| Compound | Space group | System | Theory | Remark | Result |
|---|---|---|---|---|---|
| LaHg2Te | Cmcm, No. 63 | (151) facet | r2SCAN+rVV10 | - | specific surface energy 0.71 J/m² |
| AgCu2AsTe4 | I-42m, No. 121 | temperature: 300, mass of: As, mass: 27.0 | Boltzmann equation in r2SCAN+rVV10, with As's mass set to 27 | without scattering by electrons | r2SCAN Boltzmann-transport lattice thermal conductivity κ_lat at 300 K, averaged over x, y and z, with the mass of one element artificially changed 2.52 W/m-K; r2SCAN Boltzmann-transport lattice thermal conductivity κl along the best-conducting direction at 300 K after mass substitution on one element 2.77 W/m-K; smallest principal component of the lattice thermal conductivity tensor at 300 K from the Boltzmann transport equation with r²SCAN and a modified mass for one element 2.02 W/m-K; r2SCAN-BTE phonon thermal conductivity anisotropy factor (highest/lowest direction) at 300 K after changing the atomic mass of one element 1.37; mean phonon thermal conductivity of the isotopically pure crystal at 300 K from the Boltzmann transport equation in r2SCAN, with the mass of one element altered 2.53 W/m-K; lattice thermal conductivity along the a axis at 300 K from the Boltzmann transport equation in r2SCAN with the atomic mass of one element changed 2.77 W/m-K |
| GaSnBi | Pnma | - | r2SCAN+rVV10 | - | total magnetic moment per atom 0.00 μB per atom |
| Ca6HfS8 | Fm-3m | - | r2SCAN | - | bulk modulus 55 GPa |
| CaNi2F6 | P-31m | - | r2SCAN+U | - | formation energy from the elements -2.94 eV per atom |
| Sc2PtGe | Fm-3m | - | r2SCAN | - | width of the hyperbolic energy window 0.00 eV; C* value in CIELAB colour space 7; L* 67; color coordinate a* 4; yellowness (b*) -6; minimum ħω_p over polarizations 5.09 eV |
| Mg3Cd | P6_3/mmc, No. 194 | - | r2SCAN | - | total magnetic moment per atom 0.00 μB per atom |
| La4Sb2Te | I-42d, No. 122 | - | revTPSS | - | total magnetic moment per atom 0.00 μB per atom |
| Ti2VO4 | C2/m, No. 12 | - | r2SCAN+U, Reuss's bound at 300 K | - | r2SCAN+U Reuss bulk modulus BR at 300 K 136.5 GPa |
| Gd5Ni2Sb | I4/mcm, No. 140 | - | r2SCAN+rVV10 | - | formation energy from the elements -0.52 eV per atom |
| HoFe2Al | P6_3/mmc, No. 194 | - | r2SCAN | - | volume 16.2 Å^3/atom |
| Ta2MnB2 | P4/mbm, No. 127 | (221) facet | r2SCAN+rVV10 | - | specific surface energy 3.73 J/m² |